{"formula": "HT-TiPtGe", "sg": "Pnma", "case": "electrons", "xc": "r²SCAN + SOC", "remark": "The undoped crystal's own electrons and holes change the coefficient by 10 μV/K or more up to 10²⁰ per cm³ at 300 K, up to 10²¹ at 600 K and up to 10²¹ at 900 K, and the second set's often at heavier doping and lower temperature too. Those values, of which some even have their sign reversed, hang on the overlap, and on giving electrons and holes the same relaxation time. HSE06 gives these bands no gap", "S (600 K, doping 1e+18 cm⁻³) [μV/K]": 13, "S (600 K, doping 1e+19 cm⁻³) [μV/K]": 12, "S (600 K, doping 1e+20 cm⁻³) [μV/K]": 0, "S (600 K, doping 1e+21 cm⁻³) [μV/K]": -58}
{"formula": "BaGa4O7", "sg": "P63/m", "case": "holes", "xc": "HSE06 + SOC", "S (600 K, doping 1e+18 cm⁻³) [μV/K]": 818, "S (600 K, doping 1e+19 cm⁻³) [μV/K]": 620, "S (600 K, doping 1e+20 cm⁻³) [μV/K]": 422, "S (600 K, doping 1e+21 cm⁻³) [μV/K]": 227}
{"formula": "Cu2MoTe4", "sg": "I-42m", "case": "holes", "xc": "r²SCAN + SOC", "remark": "The undoped crystal's own electrons and holes change the coefficient by 10 μV/K or more up to 10¹⁹ per cm³ at 600 K and up to 10²⁰ at 900 K, and the second set's often at heavier doping and lower temperature too. Those values hang on the gap, and on giving electrons and holes the same relaxation time. r2SCAN usually makes a gap too narrow. HSE06 gives these bands a gap of 0.71 eV", "S (600 K, doping 1e+18 cm⁻³) [μV/K]": 252, "S (600 K, doping 1e+19 cm⁻³) [μV/K]": 364, "S (600 K, doping 1e+20 cm⁻³) [μV/K]": 207, "S (600 K, doping 1e+21 cm⁻³) [μV/K]": 82}
{"formula": "Rb3Sb2Br9", "sg": "P-3m1", "case": "conduction electrons", "xc": "r²SCAN + SOC", "S (600 K, doping 1e+18 cm⁻³) [μV/K]": -639, "S (600 K, doping 1e+19 cm⁻³) [μV/K]": -441, "S (600 K, doping 1e+20 cm⁻³) [μV/K]": -244, "S (600 K, doping 1e+21 cm⁻³) [μV/K]": -61}
{"formula": "GaSnF4", "sg": "C2/m", "case": "holes", "xc": "HSE06 + SOC", "S (600 K, doping 1e+18 cm⁻³) [μV/K]": 776, "S (600 K, doping 1e+19 cm⁻³) [μV/K]": 577, "S (600 K, doping 1e+20 cm⁻³) [μV/K]": 378, "S (600 K, doping 1e+21 cm⁻³) [μV/K]": 177}
{"formula": "HgCd4S5", "sg": "R3m", "case": "holes", "xc": "r²SCAN + SOC", "remark": "The undoped crystal's own electrons and holes change the coefficient by 10 μV/K or more up to 10¹⁸ per cm³ at 900 K, and the second set's often at heavier doping and lower temperature too. Those values hang on the gap, and on giving electrons and holes the same relaxation time. r2SCAN usually makes a gap too narrow. HSE06 gives these bands a gap of 1.54 eV", "S (600 K, doping 1e+18 cm⁻³) [μV/K]": 624, "S (600 K, doping 1e+19 cm⁻³) [μV/K]": 426, "S (600 K, doping 1e+20 cm⁻³) [μV/K]": 230, "S (600 K, doping 1e+21 cm⁻³) [μV/K]": 76}
{"formula": "hexagonal barium dibromide", "case": "holes", "xc": "HSE06 + SOC", "S (600 K, doping 1e+18 cm⁻³) [μV/K]": 720, "S (600 K, doping 1e+19 cm⁻³) [μV/K]": 521, "S (600 K, doping 1e+20 cm⁻³) [μV/K]": 324, "S (600 K, doping 1e+21 cm⁻³) [μV/K]": 135}
{"formula": "AgSbTeO6", "sg": "P-31c", "case": "holes", "xc": "HSE06 + SOC", "S (600 K, doping 1e+18 cm⁻³) [μV/K]": 810, "S (600 K, doping 1e+19 cm⁻³) [μV/K]": 612, "S (600 K, doping 1e+20 cm⁻³) [μV/K]": 413, "S (600 K, doping 1e+21 cm⁻³) [μV/K]": 212}
{"formula": "Ca2(C2O4)Cl2·2H2O", "sg": "C2/m", "case": "electrons", "xc": "r²SCAN + SOC", "S (600 K, doping 1e+18 cm⁻³) [μV/K]": -752, "S (600 K, doping 1e+19 cm⁻³) [μV/K]": -553, "S (600 K, doping 1e+20 cm⁻³) [μV/K]": -355, "S (600 K, doping 1e+21 cm⁻³) [μV/K]": -156}
{"formula": "CaAl2C2", "sg": "P-3m1", "case": "conduction electrons", "xc": "r²SCAN + SOC", "remark": "The undoped crystal's own electrons and holes change the coefficient by 10 μV/K or more up to 10¹⁸ per cm³ at 900 K, and the second set's often at heavier doping and lower temperature too. Those values hang on the gap, and on giving electrons and holes the same relaxation time. r2SCAN usually makes a gap too narrow. HSE06 gives these bands a gap of 1.59 eV", "S (600 K, doping 1e+18 cm⁻³) [μV/K]": -614, "S (600 K, doping 1e+19 cm⁻³) [μV/K]": -416, "S (600 K, doping 1e+20 cm⁻³) [μV/K]": -224, "S (600 K, doping 1e+21 cm⁻³) [μV/K]": -71}
{"formula": "PdV2O6", "sg": "C2/c", "case": "holes", "xc": "HSE06 + SOC", "S (600 K, doping 1e+18 cm⁻³) [μV/K]": 697, "S (600 K, doping 1e+19 cm⁻³) [μV/K]": 498, "S (600 K, doping 1e+20 cm⁻³) [μV/K]": 303, "S (600 K, doping 1e+21 cm⁻³) [μV/K]": 124}
{"formula": "ζ-vanadia", "case": "holes", "xc": "r²SCAN + SOC", "remark": "The holes are so heavy that they may hop rather than move in bands, which the calculation assumes", "S (600 K, doping 1e+18 cm⁻³) [μV/K]": 753, "S (600 K, doping 1e+19 cm⁻³) [μV/K]": 554, "S (600 K, doping 1e+20 cm⁻³) [μV/K]": 355, "S (600 K, doping 1e+21 cm⁻³) [μV/K]": 149}
{"formula": "Sr4Bi2S", "sg": "Cmce", "case": "holes", "xc": "HSE06 + SOC", "S (600 K, doping 1e+18 cm⁻³) [μV/K]": 486, "S (600 K, doping 1e+19 cm⁻³) [μV/K]": 299, "S (600 K, doping 1e+20 cm⁻³) [μV/K]": 155, "S (600 K, doping 1e+21 cm⁻³) [μV/K]": 53}
{"formula": "BaSr(SeO4)2", "sg": "R-3", "case": "holes", "xc": "HSE06 + SOC", "remark": "The holes are so heavy that they may hop rather than move in bands, which the calculation assumes", "S (600 K, doping 1e+18 cm⁻³) [μV/K]": 840, "S (600 K, doping 1e+19 cm⁻³) [μV/K]": 641, "S (600 K, doping 1e+20 cm⁻³) [μV/K]": 443, "S (600 K, doping 1e+21 cm⁻³) [μV/K]": 248}
{"formula": "ThAgPO", "sg": "P4/nmm", "case": "holes", "xc": "HSE06 + SOC", "S (600 K, doping 1e+18 cm⁻³) [μV/K]": 215, "S (600 K, doping 1e+19 cm⁻³) [μV/K]": 236, "S (600 K, doping 1e+20 cm⁻³) [μV/K]": 107}
{"formula": "wolframite-type MgWO4", "sg": "P2/c", "case": "holes", "xc": "HSE06 + SOC", "S (600 K, doping 1e+18 cm⁻³) [μV/K]": 833, "S (600 K, doping 1e+19 cm⁻³) [μV/K]": 635, "S (600 K, doping 1e+20 cm⁻³) [μV/K]": 437, "S (600 K, doping 1e+21 cm⁻³) [μV/K]": 243}